DFT results

A (111) film of Pd (about 13 Å thick, with Ru for the outermost Pd) was studied in PBE, where its density of states within about 0.2 eV of the Fermi level equals 1.643 states/eV per atom.

Within r2SCAN, the (001) surface of TaSTe in I-4m2 (15.7 Å film) is found to have a density of states within about 0.2 eV of the Fermi level of 0.517 states/eV per atom.

Within PBE, the (010) surface of NiSb2 in Pnnm (6.4 Å film) is found to have a density of states within about 0.2 eV of the Fermi level of 0.902 states/eV per atom.

Within PBEsol, the (010) surface of TiIrO4 in P21/c (6.9 Å film) is found to have a density of states within about 0.2 eV of the Fermi level of 0.570 states/eV per atom.

Within revPBE, a rock salt yttrium bismuthide(0 0 1) slab (6.3 Å film) (remark: doubtful) is found to have a density of states within about 0.2 eV of the Fermi level of 0.113 states/eV per atom.

Within r2SCAN, CoCrSi2 in P21 is found to have a density of states within about 0.2 eV of the Fermi level of 0.462 states/eV per atom, a spin polarisation near the Fermi level of -32.80 % and a largest spin moment on one atom of 0.708 μB.

a δ-Pd2Al3(0001) slab (20.9 Å film) was studied in LDA, where its density of states within about 0.2 eV of the Fermi level equals 0.236 states/eV per atom.

Within PW91, a CuAl2-type AgIn2(1 0 1) slab (8.9 Å film) (remark: doubtful) is found to have a density of states within about 0.2 eV of the Fermi level of 0.347 states/eV per atom.

Within PBE, the (100) surface of LaIrGe3 in I4mm (8.9 Å film) is found to have a density of states within about 0.2 eV of the Fermi level of 0.467 states/eV per atom.

Within PBE, a film with its surfaces parallel to the (110) planes of BeAlB (about 9 Å thick, with Zn for the outermost Al) (remark: doubtful) is found to have a density of states within about 0.2 eV of the Fermi level of 0.245 states/eV per atom.

TiAl4 in No. 166 was studied in PBEsol, where its density of states within about 0.2 eV of the Fermi level equals 0.585 states/eV per atom.

Within LDA, the (100) surface of C54 TiGe2 in Fddd (3.8 Å film) is found to have a density of states within about 0.2 eV of the Fermi level of 0.708 states/eV per atom.

Within PBE, a NbTaMo2(1 1 0) slab in No. 225 (6.8 Å film) is found to have a density of states within about 0.2 eV of the Fermi level of 1.166 states/eV per atom.

a Ti3CN2(0 0 1) slab in No. 71 (13.6 Å film) was studied in PBE, where its density of states within about 0.2 eV of the Fermi level equals 0.401 states/eV per atom.

The (100) surface of SbVTe4 in Pmn21 (5.4 Å film) was studied in PBE, where its density of states within about 0.2 eV of the Fermi level equals 0.501 states/eV per atom.

Within PBEsol, a Mn2InB2(1 0 0) slab in No. 65 (7.2 Å film) (remark: doubtful) is found to have a density of states within about 0.2 eV of the Fermi level of 1.268 states/eV per atom.